Simulation summary

crystal & space group & functional & remark & density of states within about 0.4 eV of the Fermi energy [states/eV per atom] \\
\hline
ordered Zr$_{0.2}$Ti$_{0.8}$S$_{2}$ & P$\bar{3}$m1 & rVV10 & doubtful: the average over energy may be far from the value at the Fermi level itself, and can even change the other way & 0.248 \\